First-principles data

adsorbate-free Co(0001) surface, ordered monolayer of the carboxylic acid C13H26O2 (R-COOH → RCOO* + ½ H2, R = dodecyl), areal density 3.81 nm⁻², 1-molecule supercell by rev-vdW-DF2 (remark: not checked against measurements) → ΔE_rxn per molecule (vs uncoated surface + gas, negative if favourable) -1.97 eV, energy change per unit area on reaction of the gas with the uncoated surface (negative if energy is released) -7.5 eV/nm², work function of the surface without the monolayer 5.22 eV
pristine Cu₂O(111), ordered monolayer of the phosphonic acid C6H7O3P (R-PO(OH)2 → RPO3H* + H*, R = phenyl, H* on a surface anion), areal density 4.84 nm⁻², 3-molecule supercell by r2SCAN+rVV10 on rev-vdW-DF2 geometries (remark: not checked against measurements; a non-stoichiometric surface may be more stable; not every molecule is bonded to the surface; protons moved, so the layer isn't quite the equation's product; includes a rearrangement of the surface) → ΔE_rxn per molecule (vs uncoated surface + gas, negative if favourable) -2.43 eV
bare Cu(100), ordered monolayer of the sulfonic acid C12H26O3S (R-SO3H → RSO3* + ½ H2, R = dodecyl), 5.26 molecules per nm², 2 per cell by optB88-vdW on rev-vdW-DF2 geometries (remark: not checked against measurements) → ΔE_rxn per molecule (vs uncoated surface + gas, negative if favourable) -2.60 eV
adsorbate-free Ru(0001) surface, ordered monolayer of the amine C12H27N (R-NH2 → RNH2*, R = dodecyl), areal density 5.29 nm⁻², 1-molecule supercell by rev-vdW-DF2 (remark: not checked against measurements) → ΔE_rxn per molecule (vs uncoated surface + gas, negative if favourable) -1.92 eV, energy change per unit area on reaction of the gas with the uncoated surface (negative if energy is released) -10.1 eV/nm², work function of the surface without the monolayer 5.35 eV
bare W(110), ordered monolayer of the phosphonic acid C12H27O3P (R-PO(OH)2 → RPO3H* + ½ H2, R = dodecyl), 4.04 molecules per nm², 2 per cell by rev-vdW-DF2 (remark: not checked against measurements) → ΔE_rxn per molecule (vs uncoated surface + gas, negative if favourable) -3.65 eV, energy change per unit area on reaction of the gas with the uncoated surface (negative if energy is released) -14.7 eV/nm², work function of the surface without the monolayer 5.12 eV
bare α-Al2O3(0001), ordered monolayer of the thiol C11H24OS (R-SH → RS* + H*, R = 11-hydroxyundecyl, H* on a surface anion), 5.11 molecules per nm², 1 per cell by rev-vdW-DF2 (remark: not checked against measurements) → ΔE_rxn per molecule (vs uncoated surface + gas, negative if favourable) -2.34 eV, energy change per unit area on reaction of the gas with the uncoated surface (negative if energy is released) -12.0 eV/nm²
bare anatase TiO2(101), ordered monolayer of the alcohol C8H18O (R-OH → RO* + H*, R = octyl, H* on a surface anion), 5.17 molecules per nm², 2 per cell by BEEF-vdW on rev-vdW-DF2 geometries (remark: not checked against measurements; protons moved, so the layer isn't quite the equation's product) → ΔE_rxn per molecule (vs uncoated surface + gas, negative if favourable) -1.10 eV
adsorbate-free Ta(110) surface, ordered monolayer of the phosphonic acid C12H27O3P (R-PO(OH)2 → RPO3* + H2, R = dodecyl), areal density 4.35 nm⁻², 1-molecule supercell by r2SCAN+rVV10 on rev-vdW-DF2 geometries (remark: not checked against measurements) → ΔE_rxn per molecule (vs uncoated surface + gas, negative if favourable) -5.04 eV, work function of the surface without the monolayer 5.01 eV